[r2SCAN with HSE06's shift] amorphous Si45B32Al23 oxide (remark: a learned potential made the glass): computed Tauc gap = 7.13 eV, optical constant n at 633 nm = 1.499
[r2SCAN with HSE06's shift] germanium-antimony-tellurium-selenium glass (25 at.% Ge, 24 at.% Sb, 23 at.% Te and 28 at.% Se) (remark: a learned potential made the glass): optical constant n at 1550 nm = 4.319
[r2SCAN+rVV10] gallium-germanium-tellurium glass (22 at.% Ga, 36 at.% Ge and 42 at.% Te) (remark: a learned potential made the glass): density ρ = 5.408 g/cm^3, Young modulus = 41.1 GPa, mean coordination = 3.37, average bond distance = 2.618 Å, formation energy per atom = -0.0667 eV atom⁻¹
[DFT-r2SCAN] amorphous Si57Al35Zr8 oxynitride with 55% N (remark: a learned potential made the glass): static dielectric constant = 9.41
[r2SCAN+rVV10] germanium-tellurium-selenium glass (24 at.% Ge, 37 at.% Te and 39 at.% Se) (remark: a learned potential made the glass): density ρ = 4.796 g/cm^3, Young modulus = 17.0 GPa, mean coordination = 2.52, average bond distance = 2.519 Å, formation energy per atom = -0.0748 eV atom⁻¹
[r2SCAN+rVV10] Sn27.2Zr4.8Zn2O66 glass (remark: a learned potential made the glass): density ρ = 6.364 g/cm^3, Young modulus = 133 GPa, mean number of nearest neighbours around a cation = 5.95, average bond distance = 2.080 Å, formation energy per atom = -2.01 eV atom⁻¹
[r2SCAN+rVV10] silicon-antimony-tellurium-sulfur glass (8 at.% Si, 22 at.% Sb, 63 at.% Te and 7 at.% S) (remark: a learned potential made the glass): density ρ = 5.313 g/cm^3, Young modulus = 18.7 GPa, mean coordination = 2.54, average bond distance = 2.749 Å, formation energy per atom = -0.0394 eV atom⁻¹
[DFT-HSE06] germanium-silicon-sulfur glass (26 at.% Ge, 10 at.% Si and 64 at.% S) (remark: a learned potential made the glass): computed Eg (without band tails) = 2.91 eV
[r2SCAN with HSE06's shift] amorphous Ge23Sb8Se49Te20 (remark: a learned potential made the glass; this method failed a lab check: Tauc gap, between like materials): computed Tauc gap = 1.15 eV
[r2SCAN+rVV10] amorphous Si70Ba25Al5 oxynitride with 65% N (remark: a learned potential made the glass): density ρ = 3.702 g/cm^3, Young modulus = 102 GPa, mean number of nearest neighbours around a cation = 4.81, average bond distance = 2.170 Å, formation energy per atom = -1.82 eV atom⁻¹
[r2SCAN with HSE06's shift] amorphous La64Hf16Al12Si8 oxynitride with 45% N (remark: a learned potential made the glass): computed Tauc gap = 3.12 eV, optical constant n at 633 nm = 2.288
[r2SCAN+rVV10] arsenic-antimony-tellurium glass (22 at.% As, 44 at.% Sb and 34 at.% Te) (remark: a learned potential made the glass): density ρ = 5.863 g/cm^3, Young modulus = 26.6 GPa, mean coordination = 2.85, average bond distance = 2.810 Å, formation energy per atom = 0.0637 eV atom⁻¹